First-principles data

optB88-vdW run on orthorhombic barium lead strontium oxide (Ba₂PbSrO₄) [Cmmm] (remark: doubtful: the cell and its end members may not have kept one structure) finished: alloy formation enthalpy from the Cmmm parent compounds Ba₃SrO₄ and Pb₃SrO₄ = -10.96 meV/atom